Computed values

orthorhombic GaPd8Ge2 in Immm
functional: r²SCAN+SOC
remark: doubtful: it includes the strain energy of another functional's geometry
E_form: -0.47 eV atom⁻¹

tetragonal Ta4HfC5 in I4/m
functional: PET-OMat-S (machine-learned potential)
elastic stiffness constant C44: 148.8 GPa
VRH Poisson's ratio: 0.242
speed of sound (longitudinal, polycrystalline): 6.221 km s⁻¹
polycrystalline shear wave velocity: 3.630 km s⁻¹
elastic Debye temperature θ_D: 531.8 K

CaCu2As2 in P-3m1
functional: r²SCAN
E_form: -0.52 eV atom⁻¹

rhombohedral Al6GaPAs6 in R3m, neutral arsenic vacancy defect (site 2 of 6), 42-atom supercell
functional: r²SCAN
average nearest-neighbor outward relaxation at the defect site: -0.256 Å
maximum change in position of a host atom: 0.416 Å

orthorhombic MgCa2PAs in Cmc21
functional: r²SCAN
lattice constant a: 4.221 Å
cell parameter along the b axis: 15.95 Å
lattice parameter c: 7.294 Å
ρ: 2.845 g/cm³
average distance from each atom to its closest neighbor: 2.708 Å
average bond length from Mg to its 4 closest atoms: 2.627 Å

hexagonal NiRu2Mo3 in P-6m2
functional: GGA-PBEsol
softest optical mode frequency at q = 0 (negative if unstable): 68.97 1/cm

monoclinic Pt3Pd3Ge8 in P2/m
functional: GGA-PBEsol
average bond length from Pt to its 8 closest atoms: 2.609 Å
average bond length from Pd to its 8 closest atoms: 2.608 Å

tetragonal BiNi2Sc5 in I4/mcm, neutral bismuth vacancy defect, 32-atom cell, μ_i = μ_i(pure element)
functional: GGA-PBEsol
formation energy E_f: 2.91 eV

(111)-oriented AuCu3-type Pd3Y surface, film thickness 7.0 Å
functional: PET-OMAD-S (machine-learned potential)
specific surface energy: 1.43 J/m2

(110)-oriented cubic AlCuIrHf surface in F-43m, film thickness 8.8 Å
functional: r²SCAN+SOC
specific surface energy: 1.82 J/m2

(001)-oriented tetragonal NbScGe surface in P4/nmm, film thickness 7.4 Å
functional: PBEsol+DMFT
calculated band gap: 0.00 eV

HoCuPb in P63mc
functional: GGA-PBEsol
total magnetic moment per atom: 1.22 μB/atom

rhombohedral Li5NaO6 in R32
functional: GGA-PBEsol
average electron effective mass: 0.72 m_0

CaGeO3 perovskite in Pnma, gallium dopant on a germanium site, sublattice concentration 1/8
functional: HSE06
remark: doubtful: a missing or small moment may come from starting with too little spin, or none
ΔE_sub: 2.14 eV

triclinic Sn2Si5C2Ge5 in P1, neutral germanium on the tin site (next to 4 Ge), 28-atom supercell
functional: GGA-PBEsol
electronic density of states near the Fermi level (within about 0.4 eV): 0.128 states/eV per atom

tetragonal AlInSc2C in P4/mmm, cadmium dopant on an indium site, sublattice concentration 1/6
functional: GGA-PBEsol
ΔE_sub: 0.52 eV

Sr2PbGe2 in Cmmm, (100) surface, 8.1 Å film
functional: GGA-PBEsol
electronic density of states near the Fermi level (within about 0.2 eV): 0.728 states/eV per atom

hexagonal Ga2S3, selenium dopant on a sulfur site (site 1 of 3), sublattice concentration 1/18
functional: HSE06
ΔE_sub: 0.21 eV

SrPd4In6 in I-42m, (100) surface, 10.5 Å film
functional: WC
WF: 3.93 eV

orthorhombic Sr4PSe2 in Cmcm, sulfur dopant on a phosphorus site, sublattice concentration 1/6
functional: HSE06
electronic density of states near the Fermi level (within about 0.4 eV): 0.362 states/eV per atom

rhombohedral FeBiO3 in R3c, hafnium dopant on a bismuth site, sublattice concentration 1/6
functional: rMS-RPBEl
remark: doubtful
total spin magnetic moment of the cell: 0.107 Bohr magnetons
largest single-site spin moment (m_max): 3.906 Bohr magnetons

tetragonal Sn9Y2Mg in P4/mmm, neutral yttrium vacancy defect, 24-atom supercell
functional: r²SCAN
electronic density of states near the Fermi level (within about 0.4 eV): 0.475 states/eV per atom

monoclinic CaSrSCl2 in P2/m
functional: rVV10
average electron effective mass: 0.70 m_0

(100)-oriented orthorhombic ZnHgTe2 surface in Pna21, film thickness 11.5 Å
functional: HISS
electron affinity (EA): 3.83 eV